DFT (r2SCAN) run on chalcopyrite magnesium silicon arsenide, Se at the Si position (SeSi), substituted fraction x = 1/8 finished: a = 5.930 Å, cell parameter along the c axis = 10.87 Å, mean dopant–neighbour distance over the 4 closest atoms = 2.626 Å, change in cell volume per atom = 2.176 %
N12 run on LaPtSn2 (space group P21/m), Al substituting for Sn (site 1 of 3), 1 in 16 finished: DOS within ~0.4 eV of E_F = 0.453 states/eV per atom
hybrid DFT (HSE06) run on Sr3WO6 (space group P21/c), Mg substituting for Sr (8-fold site), 16.7% Mg finished: calculated width of the largest electronic gap close to E_F = 4.624 eV, calculated gap between the highest occupied and lowest unoccupied levels = 4.624 eV
DFT (r2SCAN) run on ordered PbS0.375Se0.125Te0.5 (space group R-3m, #166), neutral Se-on-S antisite defect (SeS), relative to the pure elements, supercell of 32 atoms finished: defect formation enthalpy ΔH_f = 0.0 eV